Calculated properties

Task: estimate the r²SCAN+rVV10 result for r-boron monosulfide [R-3m].
Answer: density ρ 2.59 g/cm³ and atomization energy per atom 5.18 eV per atom

Task: estimate the r2SCAN result for rhombohedral Mg5O3 [R-3m].
Answer: energy above the convex hull of competing phases 130 meV atom⁻¹ and total density of states (TDOS) at E_F 0.14 per eV per atom

Q: What does r2SCAN give for tetragonal Sr8CaAu6O12 [P-42_1c]?
A: The magnetic moment is 0.00 Bohr magnetons per atom.

Q: What does r2SCAN give for tetragonal V2Fe4ZnSi(103) surface [P4/mmm]?
A: The work function Φ is 4.06 eV.

Q: What does r2SCAN give for monoclinic K2SrTc2O5F2(100) surface [P2_1/m]?
A: The surface energy is 0.25 J m-2.

Task: estimate the r2SCAN result for triclinic Cu5RuO4 [P-1].
Answer: volume magnetization μ_0M 0.01 T and spin polarization ratio at the Fermi energy (absolute value) 66 %

Task: estimate the r2SCAN result for chalcopyrite zinc silicon nitride.
Answer: compression modulus 217 GPa

Q: What does r²SCAN+rVV10 give for monoclinic AlTiS3 [C2/m]?
A: The density ρ is 3.11 g/cm³, the energy above the convex hull of competing phases is 54 meV atom⁻¹ and the atomization energy per atom is 4.99 eV per atom.